Computed values

1. Sn diffusion within the Σ5 symmetric tilt grain boundary with (210) boundary plane and [001] tilt axis in fcc Rh: RPBE (remark: the same calculation in r2SCAN missed its lab check) segregation energy relative to the most stable site in bulk Rh (negative = favourable) -0.59 eV